At the r²SCAN level, a Zn atom (bonded to 4 O; 2.40 Å from the defect) at interstitial H (charge -1; as a hydroxyl; nearest metals Zn at 2.3 Å, Zn at 2.3 Å, Ga at 2.4 Å, Zn at 2.4 Å and Zn at 2.6 Å) in a-GaZnO (Ga:Zn = 1:5) (remark: not checked against measurements; a learned potential made the glass; it may ionize in a larger cell; metals trap two of the electrons, and in HSE06 such forms are almost never as stable as charge +1; without the cell's charged background, about 0.2 eV higher per unit of positive charge; with the core hole its sign may differ) shows an initial-state Zn 1s binding-energy shift (relative to its element's mean in the defect-free film) of -0.05 eV and an initial-state Zn 1s binding-energy shift (relative to the same atom without the defect) of 0.06 eV.
At the r²SCAN level, a Zn atom (neighbours O at 1.92, 1.97, 1.97 and 2.12 Å; nearest metal Ga at 2.79 Å) in a-GaZnO (Ga:Zn = 1:2) (pristine structure from quench run 6) (remark: not checked against measurements; a learned potential made the glass) shows an initial-state Zn 1s binding-energy shift (relative to its element's mean in the defect-free film) of -0.03 eV.
At the r²SCAN level, a Zn atom (bonded to 4 O; 3.14 Å from the defect) at an O vacancy with one H 2.4 Å away (charge -1; as H on metal; the missing O was bonded to 2 In and 2 Zn; the metals nearest to the vacant site are In at 1.8 Å, Zn at 2.2 Å, In at 2.4 Å, Zn at 2.4 Å and Zn at 3.5 Å) in amorphous In-Zn oxide (In:Zn = 1:2) (remark: not checked against measurements; a learned potential made the glass; it may ionize in a larger cell; metals trap two of the electrons, and in HSE06 such forms are almost never as stable as charge +1; without the cell's charged background, about 0.2 eV higher per unit of positive charge; with the core hole its sign may differ) shows an initial-state Zn 1s binding-energy shift (relative to its element's mean in the defect-free film) of 0.32 eV and an initial-state Zn 1s binding-energy shift (relative to the same atom without the defect) of 0.06 eV.
According to r²SCAN, a Zn atom (bonded to 4 O; 2.83 Å from the defect) at an O vacancy (charge 0; the missing O was bonded to 3 In and 1 Zn; nearest metals In at 2.0 Å, In at 2.1 Å, In at 2.5 Å, Zn at 2.8 Å and In at 3.0 Å) in a-InZnO (In:Zn = 2:1) (remark: not checked against measurements; a learned potential made the glass; it may ionize in a larger cell; with the core hole its sign may differ) has an initial-state Zn 1s binding-energy shift (relative to its element's mean in the defect-free film) of 0.26 eV and an initial-state Zn 1s binding-energy shift (relative to the same atom without the defect) of -0.36 eV.
At the r²SCAN level, a Zn atom (neighbours O at 1.96, 2.01, 2.02 and 2.03 Å; nearest metal Zn at 2.80 Å; 1.61 Å from the defect) at an O vacancy (charge +2; the missing O was bonded to 2 Ga and 1 Zn; nearest metals Zn at 1.6 Å, Ga at 2.2 Å, Ga at 2.6 Å, Zn at 3.2 Å and Ga at 3.3 Å) in a-GaZnO (Ga:Zn = 1:1) (remark: not checked against measurements; a learned potential made the glass; includes a lasting rearrangement of the glass; without the cell's charged background, about 0.2 eV higher per unit of positive charge; with the core hole its sign may differ) shows an initial-state Zn 1s binding-energy shift (relative to its element's mean in the defect-free film) of 0.67 eV and an initial-state Zn 1s binding-energy shift (relative to the same atom without the defect) of 0.51 eV.
At the r²SCAN level, a Zn atom (bonded to 4 O; to 5 O without the defect; 2.24 Å from the defect) at an O vacancy (charge +2; the missing O was bonded to 1 In, 1 Ga and 1 Zn; nearest metals Zn at 2.2 Å, In at 2.4 Å, Ga at 2.7 Å, Ga at 3.2 Å and Ga at 3.8 Å) in amorphous In-Ga-Zn oxide (In:Ga:Zn = 1:4:1) (remark: not checked against measurements; a learned potential made the glass; without the cell's charged background, about 0.2 eV higher per unit of positive charge; with the core hole its sign may differ) shows an initial-state Zn 1s binding-energy shift (relative to its element's mean in the defect-free film) of 0.46 eV and an initial-state Zn 1s binding-energy shift (relative to the same atom without the defect) of 0.57 eV.
According to r²SCAN, a Zn atom (bonded to 4 O; to 5 O without the defect; 3.83 Å from the defect) at an O vacancy holding two H (charge +2; as one H on metal and a hydroxyl; the missing O was bonded to 2 In and 2 Zn; nearest metals In at 2.1 Å, In at 2.1 Å, Zn at 2.2 Å, Zn at 2.5 Å and Ga at 3.4 Å) in melt-quenched amorphous InGaZnO4 (quench rate 3 K/ps) (remark: not checked against measurements; a learned potential made the glass; without the cell's charged background, about 0.2 eV higher per unit of positive charge; with the core hole its sign may differ) has an initial-state Zn 1s binding-energy shift (relative to its element's mean in the defect-free film) of 0.34 eV and an initial-state Zn 1s binding-energy shift (relative to the same atom without the defect) of 0.49 eV.
At the r²SCAN level, a Zn atom (bonded to 4 O; 3.85 Å from the defect) at interstitial H (charge +1; as a hydroxyl; nearest metals Ga at 2.4 Å, Zn at 2.5 Å, Ga at 3.0 Å, Ga at 3.1 Å and Ga at 3.2 Å) in a-GaZnO (Ga:Zn = 5:1) (remark: not checked against measurements; a learned potential made the glass; without the cell's charged background, about 0.2 eV higher per unit of positive charge; with the core hole its sign may differ) shows an initial-state Zn 1s binding-energy shift (relative to its element's mean in the defect-free film) of 0.23 eV and an initial-state Zn 1s binding-energy shift (relative to the same atom without the defect) of -0.04 eV.